Simulation summary

DFT (PBE) run on LuCr4Cd8 in I4/mmm finished: volume = 20 Å³/atom
HSEsol run on GeZrO3 in Amm2 finished: calculated smallest direct gap = 4.174 eV
DFT (PBEsol) run on orthorhombic BaH2, +2.4% uniaxial strain along [100], other dimensions held (remark: without LO-TO splitting) finished: highest zone-center phonon frequency = 955 cm-1
PET-OMat-S (machine-learned potential) run on Na2NiGeO4 in P-3m1 finished: volume = 13 Å³/atom
Tersoff (force field) run on SiGe in I-4m2, +1% uniaxial strain along [110] finished: volume = 21 Å³/atom
GFN1-xTB (tight binding) run on SnGe in C2/m, +4.5% biaxial strain in the (010) plane finished: energy relative to the unstrained cell = 70.03 meV/atom, mean in-plane stress, positive in tension = 2.679 GPa
DFT (PBE) run on Fe5B2Ge in I4/mcm finished: formation energy = -0.2 eV/atom
MEAM (force field) run on Fe3Al in Fm-3m, at 2.5 GPa finished: volume = 12 Å³/atom
PET-OMat-S (machine-learned potential) run on Hf2Zr3N5 in C2/m, +1.5% shear strain between [001] and [010] finished: energy relative to the unstrained cell = 1.333 meV/atom, shear stress = 2.404 GPa
DFT (PBE) run on TaNb2W4Al in P4/mmm, +2.4% biaxial strain in the (110) plane finished: calculated band gap = 0.0 eV
DFT (PBE) run on PbBi in Pm-3m finished: density of states within about 0.2 eV of the Fermi level = 0.623 states/eV per atom, mean Fermi velocity = 11.03 10⁵ m/s
PET-OMat-S (machine-learned potential) run on TaNbCo4 in R-3m finished: bulk modulus = 210 GPa